Simulation summary

crystal & system & method & remark & result \\
\hline
amorphous SiO2 with 4.1 OH per nm² & C atom (in a molecule with no bond to the surface; bonded to 2 O and C) of intact adsorbed acetic acid, coverage 0.69 per nm² & r²SCAN ΔSCF on r²SCAN+rVV10 geometries & not checked against measurements; one small patch, and a learned potential made the glass; the surface is metastable, as it has a lower form & C 1s CLS vs. the C site with 2 O and one C as bonded neighbors in gas-phase AcOH 0.07 eV; C 1s chemical shift in the initial-state approximation, referenced to carbon bonded to 2 O and one C in the free AcOH molecule 1.07 eV; final-state contribution to the C 1s core-level shift relative to C bonded to 2 O and C in gas-phase AcOH -1.00 eV \\
InGaZnO$_4$ in a low-density amorphous state at 4.75 g/cm³ & O atom (bonded to 2 In and 1 Zn at 1.90 to 2.03 Å), defect-free, quenched sample 2 & HSE06 on r²SCAN geometries & such values missed their lab check; a learned potential made the glass & C_Q(¹⁷O) 5.66 MHz \\